Computed values

Formula  System  Functional  Remark  Minimum Ru–Al bond length [Å]  Longest Ru-Al bond distance [Å]  Shortest Ru–Ru bond [Å]  Maximum bond distance r_max(Ru–Ru) [Å]  r(Ru_surf–Cl_ads) [Å]
pristine RuAl (110) facet  surface Ru atom (bonded to 6 Al and 4 Ru, and to Cl of the adsorbate; level with the adsorbate-free surface's top heavy atom; one of 2 alike) beside reacted SiMe2Cl2 (split into C2H6Si (on Ru) and 2 × Cl (on Al and Ru)), areal coverage of 1.00 per square nanometer  r²SCAN+rVV10  other products may be lower  2.52  2.66  2.84  3.14  2.48